{"formula": "amorphous-phase LaAlO3", "case": "reaction Al-O + H2 → Al-H + H-O of one molecule with one Al-O bond, reacted structure, one 1.81 Å bond chosen as representative, attacked Al (5 O), leaving O (2 Al, 1 La, at 114° and 125° to the bond)", "xc": "r²SCAN+rVV10", "remark": "a learned potential made the glass; other bonds change too; the attacked bond doesn't fully break", "distance between the attacked Al and the leaving O [angstrom]": 1.91, "d(Al–H) between the attacked atom and the attacking atom from the molecule [angstrom]": 1.80, "distance between the molecule's attacking and transferred hydrogen atoms [angstrom]": 2.50, "internuclear distance r from the migrating H to the leaving-group O [angstrom]": 1.06}